Calculated properties

compound & symmetry & functional & anisotropic Migdal–Eliashberg critical temperature T_c calculated with r²SCAN [K] \\
\hline
La4Ge2Cl3 & P-3m1 & anisotropic Eliashberg theory in r²SCAN & 0.0 \\